DFT results

Within PET-OMat-S (machine-learned potential), tetragonal Fe₅Li in No. 123 is found to have an enthalpy of formation of 0.18 eV atom⁻¹.
Within RPA@r2SCAN, trigonal ZrSiC₂ in No. 156 is found to have an enthalpy of formation of -0.05 eV atom⁻¹.
cubic MgPtTe in No. 216 was studied in hybrid DFT (HSE06) (remark: doubtful: it includes the strain energy of another functional's geometry), where its enthalpy of formation equals -0.82 eV atom⁻¹.
Within MS0, rhombohedral BaRhCl₆ in No. 166 is found to have an enthalpy of formation of -1.36 eV atom⁻¹.
trigonal GaAl₃N₂Sb₂ in No. 156 was studied in RPA@r2SCAN, where its enthalpy of formation equals -0.33 eV atom⁻¹.
hexagonal LaRh₃Al₂ in No. 191 was studied in PET-OMat-S (machine-learned potential), where its enthalpy of formation equals -0.90 eV atom⁻¹.
Within PET-OMat-S (machine-learned potential), tetragonal Ba₂Al₇Sn in No. 115 is found to have an enthalpy of formation of -0.25 eV atom⁻¹.
Within hybrid DFT (HSE06), orthorhombic Sn₃C in No. 44 is found to have an enthalpy of formation of 0.59 eV atom⁻¹.
Within MACE-MPA-0+D3(BJ) (machine-learned potential), rhombohedral LiInS₂ in No. 166 is found to have an enthalpy of formation of -1.04 eV atom⁻¹.
Within hybrid DFT (HSE06), TiNiAl2 in Cmcm (remark: doubtful: it includes the strain energy of another functional's geometry) is found to have an enthalpy of formation of -0.56 eV atom⁻¹.
orthorhombic KRbMg₂Ag₂Te₄ in No. 21 was studied in DFT (PBEsol), where its enthalpy of formation equals -0.75 eV atom⁻¹.
Within DFT (PBEsol), TiFeO3 in Amm2 is found to have an enthalpy of formation of -2.18 eV atom⁻¹. Measurements on TiFeO3 (R-3) find a formation enthalpy of -295.55 kcal/mol (298 K).
tetragonal SrRuNiSi₂ in No. 119 was studied in AM05, where its enthalpy of formation equals -0.62 eV atom⁻¹.
hexagonal ZnRuAs in No. 189 was studied in hybrid DFT (HSE06) (remark: doubtful: it includes the strain energy of another functional's geometry), where its enthalpy of formation equals -0.15 eV atom⁻¹.
tetragonal Hf₄RuCo in No. 97 was studied in SOGGA, where its enthalpy of formation equals -0.34 eV atom⁻¹.
orthorhombic Al₄GaN₅ in No. 71 was studied in OFR2, where its enthalpy of formation equals -1.16 eV atom⁻¹.
Within SevenNet-l3i5 (machine-learned potential), TiMo2 in Fd-3m is found to have an enthalpy of formation of -0.06 eV atom⁻¹.
cubic ZnPtSn in No. 216 was studied in r2SCAN+SOC, where its enthalpy of formation equals -0.47 eV atom⁻¹.
monoclinic YK₂BiSeS₃ in No. 6 was studied in PET-OMAD-S (machine-learned potential), where its enthalpy of formation equals -1.36 eV atom⁻¹.
Ge3As4 in P-43m was studied in hybrid DFT (HSE06) (remark: doubtful: it includes the strain energy of another functional's geometry), where its enthalpy of formation equals -0.02 eV atom⁻¹.
Within hybrid DFT (HSE06), cubic Rh₃Al in No. 221 is found to have an enthalpy of formation of -0.60 eV atom⁻¹.
tetragonal BeCu₂SnTe₄ in No. 121 was studied in hybrid DFT (HSE06), where its enthalpy of formation equals -0.31 eV atom⁻¹.
tetragonal BeCd₃Te₄ in No. 121 was studied in N12, where its enthalpy of formation equals -0.33 eV atom⁻¹.
rhombohedral Sr₂MgAl in No. 160 was studied in DFT (PBEsol), where its enthalpy of formation equals -0.02 eV atom⁻¹.
Within AM05, rhombohedral CdIn₂SiO₆ in No. 148 is found to have an enthalpy of formation of -1.69 eV atom⁻¹.
Within SevenNet-l3i5 (machine-learned potential), Cu2Pb3Se2Te3 in R3m is found to have an enthalpy of formation of -0.23 eV atom⁻¹.
tetragonal CoCu₂In in No. 123 was studied in DFT (r2SCAN) (remark: doubtful: the run may have ended in a false, metastable or unconverged electronic or spin state), where its enthalpy of formation equals 0.17 eV atom⁻¹.
tetragonal BaPbGa₂Al₂Se₈ in No. 89 was studied in optB88-vdW, where its enthalpy of formation equals -1.00 eV atom⁻¹.
NiMgGe in P4/nmm was studied in hybrid DFT (HSE06) (remark: doubtful: it includes the strain energy of another functional's geometry), where its enthalpy of formation equals -0.34 eV atom⁻¹.
hexagonal Ta₄N₂PAs in No. 187 was studied in DFT (PBEsol), where its enthalpy of formation equals -0.79 eV atom⁻¹.
Within r2SCAN+D4, tetragonal CdZnSSe in No. 115 (remark: doubtful: it includes the strain energy of another functional's geometry) is found to have an enthalpy of formation of -0.85 eV atom⁻¹.
Within DFT (PBEsol), orthorhombic GaAl₃P₃Sb in No. 38 is found to have an enthalpy of formation of -0.35 eV atom⁻¹.